DFT results

In4TlI5 (Immm, no. 71)
functional: GGA-PBEsol
remark: without LO-TO splitting
maximum zone-center phonon frequency (no LO-TO splitting): 87 cm-1

Al6Cu2CoIr (P3m1, no. 156), Au(Ir), 1 in 4
functional: HSE
substitution energy: 1.64 eV

TaHf2VC4 (R-3m, no. 166), Nb(Hf), 1 in 8
functional: r²SCAN
D(E) averaged from about 0.4 eV below to about 0.4 eV above EF: 0.332 states/eV per atom

Cd3Zn2S5 (C2), (100) surface, 8.9 Å film
functional: HISS
E_vac − E_VBM: 7.07 eV

SnAu5 (R32, no. 155), Ta(Au) (next to 10 Au and 2 Sn), 1 in 20
functional: HSE
D(E) averaged from about 0.4 eV below to about 0.4 eV above EF: 0.280 states/eV per atom

BiSb3Se4Cl4 (Cm)
functional: DFT-LDA
cell volume per atom: 26.9 A^3/atom

15R-ZnS (R3m), As substituting for S (site 1 of 5), 1 in 15
functional: HSE
calculated maximum gap around the Fermi energy: 2.655 eV
calculated energy gap between occupied and unoccupied states: 0.000 eV
measured: undoped ZnS (β (cubic)): band gap = 3.6 eV (direct)

Au5Ag (Cmmm), Pd substituting for Ag, 1 in 6
functional: BEEF-vdW
D(E) averaged from about 0.4 eV below to about 0.4 eV above EF: 0.281 states/eV per atom

Ga2TiF8(010) surface (C2/m, no. 12), 10.3 Å film
functional: HSE
calculated VBM–CBM gap: 2.41 eV

BaScTe3 (P-1), Y substituting for Sc, 1 in 6
functional: GGA-PBEsol
substitution energy: -0.51 eV

Zr3CAs (Cmcm, no. 63), Al(As), 1 in 6
functional: r²SCAN
substitution energy: 2.46 eV

AlIn2P3 (C222, no. 21), P(i)^×, 24-atom cell, from the pure elements
functional: HSE
remark: doubtful: it includes the strain energy of another functional's geometry
ΔEf: 3.57 eV

NiLaGe3 (I4mm, no. 107)
functional: HSE
D(E) averaged from about 0.4 eV below to about 0.4 eV above EF: 0.200 states/eV per atom

Be25As2Te27 (Imm2, no. 44), middle pair
functional: MACE-MPA-0+D3(BJ) (machine-learned potential)
pair interaction energy E_int (negative values indicate attraction): 0.179 eV

Mo2VTiN4 (P-6m2, no. 187)
functional: PET-OMat-S (machine-learned potential)
formation enthalpy: -0.94 eV/atom

TiZrSr2O6(100) surface (I4/m, no. 87), 8.4 Å film
functional: GGA-PBEsol
E_vac − E_CBM: 3.16 eV